AgBiO2 (space group R-3m); HSE06@PBE; theoretical smallest direct gap: 3.084 eV